formula; symmetry; system; functional; remark; result
monoclinic Ir2SiO7; No. 3; -; r2SCAN+rVV10; -; formation energy per atom -1.44 eV atom⁻¹
monoclinic indium tantalum oxide (InTaO); No. 8; -; DFT-r2SCAN; -; mean atomic volume 17.3 Å³/atom
orthorhombic lutetium iron silicide (LuFeSi2); No. 63; (061) facet; DFT-r2SCAN; -; workfunction 4.14 eV
triclinic Cu2PF; No. 2; -; r2SCAN+rVV10; -; mean atomic volume 13.2 Å³/atom
cubic calcium copper antimonide (Ca2CuSb); No. 225; -; r2SCAN+rVV10; -; mean atomic volume 25.0 Å³/atom
tetragonal cobalt manganese selenide (Co3MnSe4); No. 121; -; r2SCAN+rVV10; -; "largest atomic magnetic moment 4.14 μB; magnetization 0.13 T; ferromagnetic stabilization energy relative to the lowest competing magnetic order -210 meV per magnetic atom"
monoclinic SiB12C2; No. 8; -; DFT-r2SCAN; -; formation energy per atom -0.07 eV atom⁻¹
monoclinic bismuth vanadium oxide (BiVO4); No. 14; -; DFT-r2SCAN; -; formation energy per atom -2.06 eV atom⁻¹
monoclinic RhSr2Se3F; No. 7; -; DFT-r2SCAN; -; formation energy per atom -2.04 eV atom⁻¹
rhombohedral PbTlYb3Pm3N2; No. 166; -; r2SCAN+rVV10; "4f moments left out; the magnetic order is undecided"; "largest atomic magnetic moment 0.18 μB; magnetization 0.01 T; Fermi-level spin polarization magnitude 28 %; ferromagnetic stabilization energy relative to the lowest competing magnetic order -1.3 meV per magnetic atom"
triclinic iron silicide (Fe13Si2); No. 2; (10-1) facet; DFT-r2SCAN; -; surface energy σ 2.49 J/m^2
monoclinic silver sulfide (Ag5S3); No. 11; -; r2SCAN+rVV10; -; net spin moment 0.00 μB per atom